{"formula": "Fe2PdMnCo5", "sg": "Cm", "xc": "PET-OMat-S (machine-learned potential)", "Hill shear modulus [GPa]": 121.1, "modulus of elasticity (Hill average) [GPa]": 257.4, "highest Γ-point phonon frequency of the simulation cell [cm⁻¹]": 275.5, "enthalpy of mixing ΔH_mix from the C2/m end members Fe2PdMn6 and Fe2PdCo6 [meV per atom]": 28.10, "ν_VRH": 0.063, "isotropic aggregate VP [km/s]": 5.211}
{"formula": "ZrTeHI", "sg": "R3m", "xc": "DFT (LDA)", "Hill shear modulus [GPa]": 26.05, "modulus of elasticity (Hill average) [GPa]": 64.32, "elastic constant C11 [GPa]": 139.4, "elastic constant C12 [GPa]": 33.75, "elastic constant C13 [GPa]": 10.92}
{"formula": "RbAuO", "sg": "I4/mmm", "xc": "DFT-HSE06", "Hill shear modulus [GPa]": 11.96, "modulus of elasticity (Hill average) [GPa]": 31.34, "elastic constant C11 [GPa]": 51.49, "elastic constant C12 [GPa]": 20.70, "elastic constant C13 [GPa]": 14.43, "elastic constant C33 [GPa]": 47.23}
{"formula": "Sc3HfC2S2", "sg": "P3m1", "xc": "PET-OMat-S (machine-learned potential)", "Hill shear modulus [GPa]": 97.23, "modulus of elasticity (Hill average) [GPa]": 234.8, "elastic constant C11 [GPa]": 263.1, "elastic constant C12 [GPa]": 67.51, "elastic constant C13 [GPa]": 69.70, "elastic constant C33 [GPa]": 264.9}
{"formula": "In2TeSe", "sg": "P-3m1", "xc": "SevenNet-0+D3(BJ) (machine-learned potential)", "Hill shear modulus [GPa]": 7.15, "modulus of elasticity (Hill average) [GPa]": 19.80, "elastic constant C11 [GPa]": 51.05, "elastic constant C12 [GPa]": 23.80, "elastic constant C13 [GPa]": 15.24, "elastic constant C33 [GPa]": 48.74}
{"formula": "Sc2GaF9", "sg": "P-3m1", "xc": "DFT-r2SCAN", "Hill shear modulus [GPa]": 48.65, "modulus of elasticity (Hill average) [GPa]": 126.9, "enthalpy of mixing ΔH_mix from the Pm-3m end members ScF3 and GaF3 [meV per atom]": -8.589, "ν_VRH": 0.304, "isotropic aggregate VP [km/s]": 7.633, "polycrystalline transverse sound velocity [km/s]": 4.049}
{"formula": "FeCoPdNi", "sg": "P4mm", "xc": "PET-OMat-S (machine-learned potential)", "Hill shear modulus [GPa]": 79.27, "modulus of elasticity (Hill average) [GPa]": 205.3, "elastic constant C11 [GPa]": 315.7, "elastic constant C12 [GPa]": 57.99, "elastic constant C13 [GPa]": 129.3, "elastic constant C33 [GPa]": 239.3}
{"formula": "Sn2Sb2Se5", "sg": "P-3m1", "xc": "rVV10", "Hill shear modulus [GPa]": 24.51, "modulus of elasticity (Hill average) [GPa]": 61.61, "elastic constant C11 [GPa]": 83.06, "elastic constant C12 [GPa]": 25.26, "elastic constant C13 [GPa]": 28.84}